DFT results

Q: What does PBE+D3(BJ) give for Zn2CdS2Se in P3m1 (under biaxial strain of +1.2% in the (0001) plane)?
A: The reciprocal of the direction-averaged inverse hole effective mass is 0.347 m_e.

Task: estimate the LDA result for Cd5PbS2Se4 in Cm (uniaxial ε_[010] = +1.5%, ε_⊥ = 0) (remark: doubtful).
Answer: reciprocal of the direction-averaged inverse hole effective mass 0.890 m_e

Task: estimate the PBE result for Mg3PbSe2Te2 in Pm (using the PbCd3Se2Te2 cell parameters) (remark: doubtful).
Answer: reciprocal of the direction-averaged inverse hole effective mass 1.750 m_e

Q: What does PBEsol give for Nb2TaK3O9 in P4/mmm ([001], [110] shear strain component = +3.38%) (remark: doubtful)?
A: The reciprocal of the direction-averaged inverse hole effective mass is 1.558 m_e.

Q: What does AM05 give for GaAl2B3N6 in P3m1 (+1.5% shear strain between [11-20] and [1-100])?
A: The reciprocal of the direction-averaged inverse hole effective mass is 0.733 m_e.

Task: estimate the PBE result for InCu2AlO4 in P2/m (using the ScCu2InO4 cell parameters) (remark: doubtful).
Answer: reciprocal of the direction-averaged inverse hole effective mass 1.538 m_e

Task: estimate the PBE result for SiO2 in P6_422 (remark: doubtful).
Answer: reciprocal of the direction-averaged inverse hole effective mass 2.843 m_e

Task: estimate the LDA (VWN) result for TiSr2N2F2 in I4/mmm (at 10 GPa) (remark: doubtful: the gap is so narrow that the bands may be inverted).
Answer: reciprocal of the direction-averaged inverse hole effective mass 0.861 m_e

Task: estimate the GLLB-SC result for ordered Ga0.75Al0.25N in P3m1.
Answer: reciprocal of the direction-averaged inverse hole effective mass 0.613 m_e

Task: estimate the vdW-DF-C09 result for a free-standing 2D crystal of In2SbF (remark: doubtful).
Answer: reciprocal of the direction-averaged inverse hole effective mass 0.087 m_e

Task: estimate the PBE result for NbTaLi2O6 in R-3 (uniaxially strained by +2.4% along [1-100]) (remark: doubtful).
Answer: reciprocal of the direction-averaged inverse hole effective mass 1.924 m_e

Q: What does LDA give for a free-standing 2D crystal of ordered Ge0.5Sn0.5Se2 (strained +3.2% along both in-plane axes)?
A: The reciprocal of the direction-averaged inverse hole effective mass is 0.432 m_e.